Computed values

| compound | symmetry | theory | bandgap calculated with G0W0 [eV] |
|---|---|---|---|
| MgCd₂Te₃ | Cc | G₀W₀@r2SCAN | 2.43 |